Computed values

Formula & Case & Functional & Remark & Smallest-magnitude principal value of the ⁴³Ca hyperfine tensor [MHz] & Intermediate-magnitude principal value of the ⁴³Ca hyperfine tensor [MHz] & Ca-43 hyperfine principal value with the largest modulus [MHz] \\
\hline
sapphire (alumina) & hydrogen–calcium complex (H$_{\mathrm{i}}$–Ca$_{\mathrm{Al}}$), charge +2, spin 1, about C1 symmetry, nucleus: Ca with 6 O at 2.08 to 2.42 Å, part of the defect, 4.11 Å from the atom with the most spin & HSE & the isotropic part lacks core polarization & -10.4 & -13.2 & -16.5 \\